DFT results

At the DD-r²SCANH with spin-orbit coupling level, Na₂BrCl₅ in #12 shows a bandgap difference (lowest direct − fundamental, DD-r2SCANH) of 0.00 eV.

According to r²SCAN+rVV10, Rb₂LiGdCl₆ in #225 has a theoretical density of 3.33 g/cm3, an E_hull (compound itself excluded from the hull) of 16 meV/atom and a cohesive energy per atom of 4.00 eV per atom.

At the a learned potential, quasi-harmonic to first order, on a structure that the potential relaxed and DFT didn't level, Li₃HgTl₂ in #164 shows an average linear thermal expansion coefficient at room temperature (machine-learning potential) of 33.7 ppm/°C, a Grüneisen γ (300 K, ML potential) of 1.69, an αV KT (300 K, ML potential) of 3.43 MPa/K, an a-axis CTE at room temperature (MLIP) of 32.8 ppm/°C, a coefficient of thermal expansion in the b direction at room temperature calculated with a machine learning interatomic potential of 32.8 ppm/°C and a thermal expansion coefficient along the c axis at room temperature from a machine-learned potential of 35.4 ppm/°C.

According to HSE06, Ba3GeSeS4 in R3m has a calculated smallest direct gap of 3.22 eV.